First-principles data

RPBE//rev-vdW-DF2 run on SiH₃Cl adsorbed on the Si-terminated (101̄2) face of NbSi₂ after preadsorption of 7.8 CH₃O species per nm², supercell area of 1.53 nm² (remark: the same calculation in rev-vdW-DF2 missed its lab check on clean surfaces; the surface itself rearranges; an adsorbed state may be short-lived; it may split as it lands) finished: surface binding energy of the adsorbate, Eb (negative if bound) = 0.12 eV
r2SCAN + Kubo-Greenwood on PBEsol geometries run on Ru₄₈Si₁₂O₄₀ in the amorphous state, liquid-quenched, without atomic vibrations (remark: this method missed its lab check on glasses; the true value may be far higher, owing to localization; its elements have begun to separate, so it may depend on the cell's size; not fully relaxed; a learned potential made the glass) finished: residual electrical resistivity ρ_res = 343 μΩ·cm
r2SCAN on HSE06 geometries run on wurtzite aluminum nitride [P6₃mc], yttrium dopant on an aluminum site, net charge +1, electron spin 1/2, roughly Cs local symmetry finished: net spin magnetization summed over all Al sites = 0.00 electrons, net spin magnetization summed over all N sites = 0.95 electrons, net spin magnetization summed over all Y sites = 0.05 electrons
HISS run on C [Fd-3m], O on C's site, net spin 0 μB at charge +2 and 1 μB at charge +1 finished: mass-weighted displacement ΔQ between charge states +2 and +1 = 1.51 amu^½ Å, maximum atomic displacement between charge states +2 and +1 = 0.28 Å